{"formula": "MnIr2Al3", "sg": "No. 123", "xc": "DFT (r2SCAN)", "volume [Å³ per atom]": 13.5}
{"formula": "Pt12GaSn3", "sg": "No. 123", "xc": "TM", "density of states within about 0.4 eV of the Fermi level [states/eV per atom]": 0.399}
{"formula": "LaZrN2", "sg": "R-3m", "case": "P substituting for N, 1 in 14", "xc": "DFT (LDA)", "density of states within about 0.4 eV of the Fermi level [states/eV per atom]": 0.287}
{"formula": "CaAgF3 (11-20)", "sg": "No. 161", "case": "8.9 Å thin film", "xc": "hybrid DFT (HSE06)", "electron affinity [eV]": 2.90}
{"formula": "PtTeSe4", "sg": "No. 2", "case": "sheet, 3-layer", "xc": "DFT (LDA)", "electron affinity [eV]": 5.09}
{"formula": "Au3Ag12Cu", "sg": "No. 123", "case": "point defect Ni_{Au} (site 1 of 2), 1 of 6 replaced", "xc": "DFT (r2SCAN)", "density of states within about 0.4 eV of the Fermi level [states/eV per atom]": 0.322}
{"formula": "CaPdPtGe2", "sg": "I-4m2", "xc": "DFT-PBEsol", "density of states within about 0.2 eV of the Fermi level [states/eV per atom]": 0.516, "shear modulus (Hill average) [GPa]": 23.03, "Young's modulus (Hill average) [GPa]": 64.26, "elastic constant C11 [GPa]": 153.2, "elastic constant C12 [GPa]": 52.85, "elastic constant C13 [GPa]": 89.80}
{"formula": "TiHf2TaSe8", "sg": "No. 10", "xc": "rVV10", "formation energy [eV per atom]": -1.07}
{"formula": "SbAlTe3 (001)", "sg": "No. 2", "case": "21.5 Å thin film", "xc": "N12-SX", "remark": "doubtful: it includes the strain energy of another functional's geometry", "surface energy [J/m²]": -0.02}
{"formula": "GaAl5P4As2", "sg": "No. 8", "case": "neutral point defect Ga_{As} (next to 2 Al and 2 Ga), 36-atom supercell", "xc": "B3LYP", "calculated widest gap near the Fermi level [eV]": 0.792, "largest spin moment on one atom [μB]": 0.341}
{"formula": "LiBaBiI5Cl", "sg": "No. 1", "xc": "DFT-PBEsol", "bulk modulus [GPa]": 13}
{"formula": "ZnGa2S4", "sg": "No. 111", "case": "point defect Au_{Zn}, 1 of 4 replaced", "xc": "hybrid DFT (HSE06)", "remark": "doubtful: a hybrid seldom loses a moment, so this one has probably kept a false state from its start", "calculated widest gap near the Fermi level [eV]": 2.582, "calculated gap between filled and empty levels [eV]": 0.000, "net spin moment of the cell [μB]": 0.000, "largest spin moment on one atom [μB]": 0.000}
{"formula": "CsClF6 (11-20)", "sg": "No. 166", "case": "8.6 Å thin film", "xc": "PBEsol+D3", "remark": "doubtful: it includes the strain energy of another functional's geometry", "surface energy [J/m²]": 0.29}
{"formula": "TaWC", "sg": "No. 164", "xc": "hybrid DFT (HSE06)", "bulk modulus [GPa]": 309}
{"formula": "Ti4Rh5Al (110)", "sg": "No. 123", "case": "8.2 Å thin film", "xc": "r²SCAN+SOC", "calculated band gap [eV]": 0.00}
{"formula": "Pt2AuCu (10-10)", "sg": "No. 166", "case": "8.0 Å thin film", "xc": "hybrid DFT (HSE06)", "remark": "doubtful: it includes the strain energy of another functional's geometry", "surface energy [J/m²]": 1.62}